DFT results

Crystal & System & Functional & Remark & Reaction energy (electronic) [eV] & Reaction free energy at 200 °C with each gas at 1 bar [eV] & Reaction free energy at 300 °C with each gas at 1 bar [eV] & Reaction free energy at 400 °C with each gas at 1 bar [eV] \\
\hline
reaction Mo(PhEt)2(g) + 22/3 (CH3)2NNH2(g) → Mo(s) + 22/3 CH3NCH2(g) + 22/3 HCN(g) + 26/3 CH4(g) & PhEt: ethylbenzene & optB88-vdW//rev-vdW-DF2 & this method missed its lab check, putting depositions too far uphill & 4.03 & -9.33 & -11.74 & -14.15 \\
reaction RuCl2(CO)3(g) + 1/2 N2H4(g) → Ru(s) + 3 CO(g) + 1/2 N2(g) + 2 HCl(g) & - & rev-vdW-DF2 & this method missed its lab check, putting depositions too far uphill & 2.12 & -0.87 & -1.41 & -1.94 \\